Calculated properties

## RhSn2 (I4/mcm)
GGA-PBEsol results
density of electronic states g(E) within roughly 0.2 eV on either side of the Fermi level: 0.396 states/eV per atom

## TiV2CrC4 (R3m), +0.75% biaxial strain in the (0001) plane
GGA-PBEsol results
density of electronic states g(E) within roughly 0.2 eV on either side of the Fermi level: 0.529 states/eV per atom
strain energy per atom: 1.973 meV atom⁻¹
mean in-plane stress (negative in compression): 4.554 GPa

## TiMoS<sub>2</sub>Te<sub>2</sub> (P-6m2), constrained to the ZrMoS<sub>2</sub>Te<sub>2</sub> lattice
SOGGA results
density of electronic states g(E) within roughly 0.2 eV on either side of the Fermi level: 0.619 states/eV per atom
spin polarisation near the Fermi level: 33.45 %
max. atomic spin moment m<sub>s</sub>: 0.175 μB

## Mg<sub>2</sub>ScAs<sub>2</sub> (P-3m1), under biaxial strain of -3% in the (10-10) plane, other dimensions fixed
rVV10 results
density of electronic states g(E) within roughly 0.2 eV on either side of the Fermi level: 0.469 states/eV per atom
strain energy per atom: 18.08 meV atom⁻¹
mean in-plane stress (negative in compression): -4.869 GPa

## Fe<sub>3</sub>Sn<sub>2</sub> (R-3m), under 3 GPa
GGA-PBEsol results
density of electronic states g(E) within roughly 0.2 eV on either side of the Fermi level: 0.621 states/eV per atom
spin polarisation near the Fermi level: 4.79 %
max. atomic spin moment m<sub>s</sub>: 2.027 μB
experimental value: Fe3Sn2 (rhombohedral, R-3m) at ambient pressure: ordered moment 2.02 μB (for Fe, 4.2 K)

## WRuCu (I4mm), +2% biaxial strain in the (110) plane
HSE results
density of electronic states g(E) within roughly 0.2 eV on either side of the Fermi level: 0.531 states/eV per atom
average v<sub>F</sub>: 3.611 10⁵ m/s

## ordered CdS<sub>0.4</sub>Se<sub>0.4</sub>Te<sub>0.2</sub> (C2/m)
r²SCAN results
density of electronic states g(E) within roughly 0.2 eV on either side of the Fermi level: 0.076 states/eV per atom

## VNbS<sub>2</sub>Se<sub>2</sub> (P-3m1)
rev-vdW-DF2 results
density of electronic states g(E) within roughly 0.2 eV on either side of the Fermi level: 0.604 states/eV per atom
spin polarisation near the Fermi level: -1.38 %
max. atomic spin moment m<sub>s</sub>: 0.538 μB